DFT results

## 1T-ZrSe2 (P-3m1)
r2SCAN+rVV10 results
axial thermal expansivity (1/a)(da/dT) at room temperature: 11.2 ×10⁻⁶ K⁻¹
thermal expansion coefficient along the b axis at room temperature: 11.2 ×10⁻⁶ K⁻¹
αc(300 K): 20.0 ×10⁻⁶ K⁻¹

## 1T-HfS2 (P-3m1)
r2SCAN+rVV10 results
axial thermal expansivity (1/a)(da/dT) at room temperature: 8.8 ×10⁻⁶ K⁻¹
thermal expansion coefficient along the b axis at room temperature: 8.8 ×10⁻⁶ K⁻¹
αc(300 K): 18.8 ×10⁻⁶ K⁻¹

## alpha-Ga4GeO8 (C2/m)
r2SCAN meta-GGA results
axial thermal expansivity (1/a)(da/dT) at room temperature: 5.2 ×10⁻⁶ K⁻¹
thermal expansion coefficient along the b axis at room temperature: 4.8 ×10⁻⁶ K⁻¹
αc(300 K): 5.2 ×10⁻⁶ K⁻¹

## CuAu-ordered In0.5Ga0.5P (P-4m2)
r2SCAN meta-GGA results
axial thermal expansivity (1/a)(da/dT) at room temperature: 5.5 ×10⁻⁶ K⁻¹
thermal expansion coefficient along the b axis at room temperature: 5.5 ×10⁻⁶ K⁻¹
αc(300 K): 4.9 ×10⁻⁶ K⁻¹

## Sc2Al (P63/mmc)
r2SCAN meta-GGA results
axial thermal expansivity (1/a)(da/dT) at room temperature: 9.1 ×10⁻⁶ K⁻¹
thermal expansion coefficient along the b axis at room temperature: 9.1 ×10⁻⁶ K⁻¹
αc(300 K): 13.7 ×10⁻⁶ K⁻¹

## MoSc6O12 (R-3)
r2SCAN meta-GGA results
axial thermal expansivity (1/a)(da/dT) at room temperature: 7.3 ×10⁻⁶ K⁻¹
thermal expansion coefficient along the b axis at room temperature: 7.3 ×10⁻⁶ K⁻¹
αc(300 K): 8.7 ×10⁻⁶ K⁻¹

## Sn2Ag2Ba (I4/mmm)
r2SCAN meta-GGA results
axial thermal expansivity (1/a)(da/dT) at room temperature: 23.0 ×10⁻⁶ K⁻¹
thermal expansion coefficient along the b axis at room temperature: 23.0 ×10⁻⁶ K⁻¹
αc(300 K): 5.4 ×10⁻⁶ K⁻¹

## BaCu2O2 (I41/amd)
r2SCAN meta-GGA results
axial thermal expansivity (1/a)(da/dT) at room temperature: 21.0 ×10⁻⁶ K⁻¹
thermal expansion coefficient along the b axis at room temperature: 21.0 ×10⁻⁶ K⁻¹
αc(300 K): -11.3 ×10⁻⁶ K⁻¹